First-principles data

We ran DFT (LDA) on rutile-phase TiO2 with 3 substitutional Si on the Ti sublattice per 8-formula-unit supercell (one quasi-random cell, stress-free, space group C2/m, the ideal rutile cell's axes a ≤ b, single domain at 0 K and fixed strain) (remark: the same calculation in r2SCAN+rVV10 missed its lab check; functionals give different space groups; undoped rutile TiO2 comes out much too soft) and found that its lowest principal static k-value is 29.6, its middle eigenvalue of ε_static is 39.3 and its largest principal zero-frequency dielectric constant is 64.9.

When an In atom (bonded to 5 O; 2.98 Å from the defect) at interstitial H (charge -1; as a hydroxyl; nearest metals In at 2.6 Å, In at 2.6 Å, In at 2.8 Å, In at 2.9 Å and In at 3.0 Å) in a-In–Ga–Zn–O with cation ratio In:Ga:Zn = 10:1:1 is calculated with DFT-r2SCAN (remark: such values missed their lab check, which had only other elements; a learned potential made the glass; it may ionize in a larger cell; metals trap two of the electrons, and in HSE06 such forms are almost never as stable as charge +1; includes a lasting rearrangement of the glass), the nuclear quadrupole interaction constant C_Q(¹¹⁵In) is 230 MHz and the quadrupolar asymmetry is 0.44.

When gaseous WCpH2⁻ (triplet, anion of: (cyclopentadienyl)dihydridotungsten) is calculated with B2GP-PLYP-D3(BJ)//ωB97X-D3(BJ) (remark: the singlet is spin-contaminated, so the true gap may differ much), the Eel(S = 0) − Eel(S = 1) is 0.19 eV.

We ran DFT-r2SCAN on a substitutional Cu impurity at the Y site (Cu_Y) in orthorhombic yttrium trifluoride (remark: this charge state isn't settled) and found that its nearest-neighbour Cu–F distance, charge state +3 is 1.75 angstrom, its displacement of Cu from the lattice site in charge state +3 is 1.33 angstrom, its nearest-neighbour Cu–F distance, charge state +1 is 1.86 angstrom, its displacement of Cu from the lattice site in charge state +1 is 0.55 angstrom, its nearest-neighbour Cu–F distance, charge state 0 is 1.88 angstrom and its displacement of Cu from the lattice site in charge state 0 is 0.52 angstrom.

When the etch step *AlF2 + *F → AlF3(g) (the Al is an adatom, and takes F from the terrace) on Al(111) with 8.2 F/nm² on the terrace (1.10 nm² surface cell) is calculated with r2SCAN+rVV10 (remark: not checked against measurements; another form of the site takes a further ligand with no barrier; other bonds change too; the saddle may be that of another motion), the forward activation energy, relative to the initial state (IS) is 0.20 eV and the maximum energy climb along the path through desorption, from any state to a later one is 2.13 eV.

We ran RPBE//rev-vdW-DF2 on the formation of 2 CCC* from open-chain C6* on the Rh(211) slab (chain-C6: a chain of bare carbon atoms) (remark: not checked against measurements) and found that its ΔE of reaction with adsorbates at infinite separation is -0.13 eV.

When NiB (nickel monoboride) in Cmcm (J ⟂ [100] within the (001) surface plane, single crystal, Fuchs-Sondheimer-type diffuse surfaces with p = 0) is calculated with r2SCAN + a Boltzmann size-effect model (remark: not checked against measurements; its bulk resistivity comes from a calculation that missed its lab check), the 295 K resistivity of a square nanowire, 5 nm × 5 nm cross-section is 36.9 μΩ-cm, the 295 K resistivity of a square nanowire, 10 nm × 10 nm cross-section is 22.7 μΩ-cm and the 295 K resistivity of a square nanowire, 20 nm × 20 nm cross-section is 15.7 μΩ-cm.

We ran ωB97M-V//PBE0-D3(BJ) on the gas-phase reaction Sn(tBu)(NMe2)3 → Sn(tBu)(NMe2)2 + NMe2 (remark: not checked against measurements) and found that its bond dissociation enthalpy at 298 K is 244.1 kJ/mol, its ΔrG (298 K, 1 bar) is 184 kJ/mol, its ΔrG (500 K, 1 bar) is 142 kJ/mol and its ΔrG (700 K, 1 bar) is 100 kJ/mol.

When the reactant complex of the gas-phase abstraction ZrCl4 + CH3 → ZrCl3 + CH3Cl (doublet) is calculated with ωB97M-V//ωB97X-D3(BJ) (remark: not checked against measurements), the enthalpy relative to the separated reactants at 298 K is -17.2 kJ/mol.

We ran DFT-r2SCAN on an In atom (neighbours O at 2.12, 2.14, 2.18, 2.21, 2.26 and 2.57 Å; nearest metal Ga at 3.22 Å; 5.01 Å from the defect) at an O vacancy holding one H (charge 0; as H on metal; the missing O was bonded to 2 In and 1 Ga; nearest metals In at 1.8 Å, Ga at 1.9 Å, In at 2.4 Å, Ga at 3.2 Å and Ga at 3.3 Å) in In-Ga-O in the amorphous phase (In:Ga at. ratio 1:2) (remark: a learned potential made the glass; it may ionize in a larger cell; this form is never the stable one in HSE06) and found that its atomic s spin population ρs in the PAW sphere is 0.003 electrons, its p-projected spin density integrated over the atomic PAW sphere is 0.000 electrons and its d-projected spin population within the atomic PAW sphere is 0.000 electrons.

When gaseous Ru(PF3)3⁻ (doublet, anion of: tris(trifluorophosphine)ruthenium) is calculated with ωB97X-D3(BJ), the minimum center–ligand bond length r(Ru–P) is 2.125 angstrom, the max. central atom-ligand distance d(Ru-P) is 2.134 angstrom, the smallest phosphorus–ruthenium–phosphorus angle is 97 ° and the maximum P-Ru-P angle is 117 °.

When Zr3Pd4 in R-3 (r2SCAN-optimized geometry) is calculated with DFT-HSE06, the (ρ₀λ)_a, constant mean free path is 27.5 ×10⁻¹⁶ Ω m², the product of bulk resistivity and electron mean free path for current along c, with constant mean free path is 15.1 ×10⁻¹⁶ Ω m² and the ρ·λ (constant-MFP model, with ρ taken as 3/Tr σ) is 21.6 ×10⁻¹⁶ Ω m².